First-principles data

HgAs$_{2}$ (C2/m, #12) was studied in r2SCAN+rVV10, where its formation energy equals 0.01 eV per atom.